Simulation summary

Compound, Space group, Method, Density of states within about 0.2 eV of the Fermi energy [states/eV per atom]
N3TaZr2, P-3m1, PBE, 0.375